Calculated properties

- Fe₂CoPt₄Cu intermetallic (#99): r²SCAN DOS at EF 0.63 per eV per atom
- ZrFe₄Cu intermetallic (#216): r²SCAN electron occupation of the 4d subshell per zirconium atom 3.3, occupied Zr 4d band center relative to the Fermi level -2.43 eV, electron occupation of the 3d subshell per iron atom 6.8, occupied Fe 3d band center relative to the Fermi level -2.54 eV, electron occupation of the 3d subshell per copper atom 9.7, occupied Cu 3d band center relative to the Fermi level -3.02 eV
- barium vanadium chloride BaV₂Cl₆ (#162): HSE06 calculated minimum direct energy gap 4.17 eV
- hafnium indium nitride Hf₃InN (#63): r²SCAN compression modulus 149 GPa